indium gallium aluminum nitride In2GaAl3N6 (space group Cm, #8), +2.4% [100] uniaxial strain, lateral dimensions fixed
functional: DFT-PBEsol
mean nearest-neighbour distance: 1.954 Å
min. N–1NN distance: 1.894 Å
longest N–neighbour distance in the first coordination sphere: 2.181 Å

intermetallic Mo6AlIn (space group Pm-3, #200), same cell size and shape as Nb6AlIn
functional: DFT-PBE
mean nearest-neighbour distance: 2.620 Å
average Mo-site bond length (14 nearest neighbors): 3.057 Å

C3GeSi3Sn (space group P3m1, #156), (0001) plane strained biaxially by +3%, remaining dimensions unchanged
functional: DFT-PBEsol
mean nearest-neighbour distance: 1.980 Å
min. Si–1NN distance: 1.892 Å
longest Si–neighbour distance in the first coordination sphere: 2.074 Å

Al8SSe5Te2 (space group Pm, #6), +4.5% [100] uniaxial strain, lateral dimensions fixed
functional: PBE+D3(BJ)
mean nearest-neighbour distance: 2.484 Å
min. Se–1NN distance: 2.471 Å
longest Se–neighbour distance in the first coordination sphere: 2.549 Å

molybdenum platinum sulfide MoPtS4, two-dimensional crystal
functional: DFT-PBEsol
mean nearest-neighbour distance: 2.392 Å
thickness t measured between outermost atomic centres: 3.257 Å
a: 3.203 Å
b lattice parameter: 5.692 Å
average Pt-site bond length (6 nearest neighbors): 2.477 Å

intermetallic ScMnCo (space group Amm2, #38), (100) plane strained biaxially by +2%, remaining dimensions unchanged
functional: DFT-PBE
remark: doubtful
mean nearest-neighbour distance: 2.565 Å
min. Mn–1NN distance: 2.356 Å
longest Mn–neighbour distance in the first coordination sphere: 2.538 Å

HfZr2N3 (space group P-3m1), +2.4% uniaxial strain along [11-20], other dimensions held
functional: DFT (r2SCAN)
mean nearest-neighbour distance: 2.264 Å
min. Hf–1NN distance: 2.233 Å
longest Hf–neighbour distance in the first coordination sphere: 2.274 Å

scandium indium nitride ScInN2 (space group R-3m, #166), (0001) plane strained biaxially by +1.5%, remaining dimensions unchanged
functional: DFT-PBEsol
mean nearest-neighbour distance: 2.287 Å
min. Sc–1NN distance: 2.268 Å
longest Sc–neighbour distance in the first coordination sphere: 2.268 Å